Computed values

## ditantalum nitride in #162, B bound to the N vacancy, lowest in energy of the symmetry-distinct N sites, B–Ta coordination number 6
DFT-r2SCAN results
remark: not checked against measurements; the lowest interstitial has a host atom off its site, which may take a high barrier to reach; in the undisturbed crystal it would dissolve less, bind to vacancies more strongly and perhaps move faster
binding energy of interstitial B to the vacancy (positive if they attract, without zero-point energy): 2.19 eV
binding energy of interstitial B to the vacancy (positive if they attract, with zero-point energy): 2.19 eV

## molybdenum phosphide in #187, B bound to the Mo vacancy, B with 3 P and 3 Mo neighbors
RPBE on rescaled r²SCAN geometries results
remark: not checked against measurements
binding energy of interstitial B to the vacancy (positive if they attract, without zero-point energy): 0.76 eV
binding energy of interstitial B to the vacancy (positive if they attract, with zero-point energy from r2SCAN): 0.76 eV